DFT results

At the r²SCAN+rVV10 level, acetylacetone (enol) adsorbed on bare cubic-phase TaN(100) with a distortion (in-plane cell area 1.54 nm²) (remark: a structure isn't fully relaxed; the ideal slab's distortion is peculiar to this cell) shows a nearest-neighbor distance from the molecule's O to surface Ta of 2.08 Å, a nearest-neighbor distance from the molecule's C to surface Ta of 2.30 Å, a largest C-O bond stretch on adsorption of 16 % and a net charge of the adsorbed molecule by Bader charge analysis of -1.18 e.